Computed values

Within HSE, LiBaBi (space group Pnma, no. 62) is found to have a calculated band gap of 0.92 eV.